At the r²SCAN+rVV10 level, the ligand transfer F* + AlCl(CH3)2 → CH3* + AlFCl(CH3), which hands CH3 to a top La atom (originally bonded to 9 F) on (0001) LaF3 surface (1.33 nm² slab cell) shows a length of the new C-La bond in the product of 2.76 Å.